According to r2SCAN, an O atom (bonded to 2 In and 1 Ga; 2.22 Å from the defect) at interstitial H (charge +1; as a hydroxyl; nearest metals In at 2.5 Å, Zn at 2.6 Å, In at 2.6 Å, Zn at 2.7 Å and Ga at 2.9 Å) in a-InGaZnO<sub>4</sub> at a low density of 5.53 g/cm³ (remark: such values missed their lab check; a learned potential made the glass; includes a lasting rearrangement of the glass) has a NQCC C_Q for ¹⁷O of 5.57 MHz and an EFG tensor asymmetry of 0.64.